DFT results

Ni6AlSi [P4/mmm] by r2SCAN meta-GGA => V/N 10.7 Å3/atom